Calculated properties

At the r2SCAN level, neutral fluorine in an interstitial position in FeBiO2S in P4mm (supercell size: 30 atoms) (remark: doubtful) shows a net magnetic moment of the simulation cell (spin only) of 0.453 μ_B and a largest local magnetic moment (spin contribution) of 3.651 μ_B. According to r2SCAN, a neutral cesium-site vacancy in ordered CsCl0.5Br0.5 in P4/mmm (supercell size: 32 atoms) has a net magnetic moment of the simulation cell (spin only) of 0.944 μ_B and a largest local magnetic moment (spin contribution) of 0.065 μ_B. According to PBE, iron-site platinum (8-fold site) in CoRh4Fe5 in P4/m (6.67% Pt doping) has a net magnetic moment of the simulation cell (spin only) of 60.18 μ_B and a largest local magnetic moment (spin contribution) of 3.153 μ_B. At the PBE+U level, Pb substituting for Bi (site 2 of 2) in NiBi2TiS6 in R3 (1 in 8) (remark: not the ground state; doubtful: the moment doesn't fit the electron count, so bands are partly filled on this k-mesh) shows a net magnetic moment of the simulation cell (spin only) of 7.91 μ_B and a largest local magnetic moment (spin contribution) of 1.558 μ_B. According to PBE, sulfur-site phosphorus (site 3 of 4) in ordered Cd0.25Zn0.75S in P3m1 (site fraction 1/16) (remark: doubtful: the moment doesn't fit the electron count, so bands are partly filled on this k-mesh) has a net magnetic moment of the simulation cell (spin only) of 0.779 μ_B and a largest local magnetic moment (spin contribution) of 0.198 μ_B. According to PBEsol, copper-site lithium in GeCu2O4 in Fddd (site fraction 1/8) (remark: doubtful) has a net magnetic moment of the simulation cell (spin only) of 0.067 μ_B. At the r2SCAN level, a neutral O vacancy (site 3 of 3) in ZnV2O6 in C2 (36-atom cell) shows a net magnetic moment of the simulation cell (spin only) of 2 μ_B and a largest local magnetic moment (spin contribution) of 0.658 μ_B. At the PBE level, a neutral magnesium-site vacancy (site 2 of 2) in Mg4GeSiO8 in P3m1 (supercell size: 28 atoms) shows a net magnetic moment of the simulation cell (spin only) of 2 μ_B and a largest local magnetic moment (spin contribution) of 0.212 μ_B. At the PBEsol level, a neutral Co interstitial in ZnCo2S4 in Fd-3m (28-atom cell) (remark: doubtful: the moment doesn't fit the electron count, so bands are partly filled on this k-mesh) shows a net magnetic moment of the simulation cell (spin only) of 0.555 μ_B and a largest local magnetic moment (spin contribution) of 0.269 μ_B. At the r2SCAN level, a neutral Al vacancy in CoNi3Al4 in Im-3m (32-atom cell) (remark: doubtful) shows a net magnetic moment of the simulation cell (spin only) of 5.921 μ_B. At the PBEsol level, lanthanum-site calcium in AlLaO3 in Imma (25% Ca doping) (remark: doubtful) shows a net magnetic moment of the simulation cell (spin only) of 0.129 μ_B and a largest local magnetic moment (spin contribution) of 0.014 μ_B. At the PBE level, chlorine-site oxygen in Na2HCl in C2/m (biaxial ε∥ = +0.5% in (10-10) ({211} in cubic indices), 1/9 substitution) shows a net magnetic moment of the simulation cell (spin only) of 0.999 μ_B and a largest local magnetic moment (spin contribution) of 0.647 μ_B.